Calculated properties

Q: What does HSE06 ΔSCF on r2SCAN geometries give for a Zn atom (neighbours O at 1.89, 1.97, 1.97 and 2.05 Å; nearest metal Zn at 2.77 Å) in amorphous InGaZnO4 of low density (5.24 g/cm³) (defect-free, quenched sample 1) (remark: not checked against measurements; a learned potential made the glass)?
A: The Zn 2p binding energy relative to the average for zinc in the defect-free film is 0.11 eV.